Calculated properties

formula & symmetry & case & method & remark & result \\
\hline
PbSn2SSe2 & I4/mmm & neutral Sn vacancy, 30-atom cell, from the pure elements & DFT-PBEsol & - & formation enthalpy 0.87 eV \\
MgPd2As & - & slab model of the (001) surface, roughly 8 angstroms thick, using the ordered phase's crystallographic axes, outermost magnesium atoms replaced by indium & v2-sregTM & - & WF 4.66 eV \\
BeCd2Te3 & Cmc2_1, no. 36 & - & DFT-PBEsol & - & hole conductivity effective mass (directional harmonic mean) 0.270 mₑ \\
MgScAu2 & P6_3/mmc, no. 194 & - & DFT-HSE06 & doubtful: it includes the strain energy of another functional's geometry & enthalpy of formation -0.72 eV per atom \\
Pd5Sn & C2/m, no. 12 & (100) slab, 8.3 Å thick layer & HSEsol & doubtful: it includes the strain energy of another functional's geometry & surface energy 1.69 J/m² \\
Sr4Zn4Bi3AsF4 & I4mm, no. 107 & - & r2SCAN+D3(BJ) & doubtful: it includes the strain energy of another functional's geometry & mixing enthalpy with respect to P4/nmm SrZnBiF and P4/nmm SrZnAsF 11.73 meV per atom \\
V3O7 (trivanadium heptoxide) & Pmmn, no. 59 & nitrogen-for-oxygen substitution (site 1 of 3), 1 out of 28 & HSE06+D3(BJ) & doubtful: it includes the strain energy of another functional's geometry & substitution energy 3.91 eV \\
In6GaP4As3 & Cm & neutral Li interstitial, 28-atom cell, from the pure elements & r2SCAN+D3(BJ)-ATM & doubtful: it includes the strain energy of another functional's geometry & formation enthalpy 0.06 eV \\
LaCu3Ge2 & P6_3/mmc, no. 194 & (10-10) slab, 3.5 Å thick layer & DFT (LDA) & doubtful & DOS within ~0.2 eV of EF 0.456 states/eV per atom \\
YSc2AlN4 & R-3m & neutral N vacancy (next to 3 Sc and 3 Y), 32-atom cell, from the pure elements & DFT-PBEsol & - & formation enthalpy 3.68 eV \\
Sr2Sc4SO7 & C2/m & - & DFT-r2SCAN & - & hole conductivity effective mass (directional harmonic mean) 0.564 mₑ; mixing enthalpy with respect to Cmcm SrSc2O4 and Cmcm SrSc2S4 30.87 meV per atom \\
MgHgI2 & R-3m, no. 166 & - & AM05 & - & average electron effective mass 0.56 mₑ \\